Calculations on layered hexagonal (held flat) GaN with Ca on 16.7% of the cation sites and Zr on 16.7% of the cation sites (clamped to the wurtzite phase's (0001) plane at +2% biaxial strain, one quasi-random Ga32Ca8Zr8N48 cell) with r²SCAN+rVV10 yield an effective coordination number of N of 3.3 and a mean bond length of N of 1.980 Å.
With r²SCAN+rVV10, we obtain for layered hexagonal (held flat) AlN with Ca on 8.33% of the cation sites and Ti on 8.33% of the cation sites (clamped to the wurtzite phase's (0001) plane at +3% biaxial strain, one quasi-random Al40Ca4Ti4N48 cell) an effective coordination number of N of 4.0 and a mean bond length of N of 1.924 Å.
Calculations on B1-phase GaN with Be occupying 12.5% and Si occupying 12.5% of cation sites (cell and ions relaxed to zero stress, single Ga36Be6Si6N48 SQS cell) with r²SCAN+rVV10 yield an effective coordination number of N of 4.9 and a mean bond length of N of 1.999 Å.
Calculations on zinc blende GaN with Li on 4.17% of the cation sites and P on 4.17% of the cation sites (stress-free, one quasi-random Ga44Li2P2N48 cell) with r²SCAN+rVV10 yield an effective coordination number of N of 3.8 and a mean bond length of N of 1.916 Å.
With r²SCAN+rVV10, we obtain for Be/Ge co-substituted wurtzite GaN with cation-site fractions of 16.7% Be and 16.7% Ge (cell and ions relaxed to zero stress, single Ga32Be8Ge8N48 SQS cell) an effective coordination number of N of 3.9 and a mean bond length of N of 1.897 Å.
With r²SCAN+rVV10, we obtain for antipolar orthorhombic (Pbca) ZrO2 with V on 12.5% of the cation sites and N on 6.25% of the anion sites (stress-free, one quasi-random Zr28V4O60N4 cell) an effective coordination number of N of 1.0 and a mean bond length of N of 1.629 Å.